Simulation summary

We ran r2SCAN+D3(BJ) on Mo2Se3Te [P-3m1, trigonal] and found that its E_f is -0.6 eV per atom.

When lutetium orthotantalate [P-4m2, tetragonal] (under 5 GPa) is calculated with HSE06@PBE, the theoretical bandgap is 4.5 eV.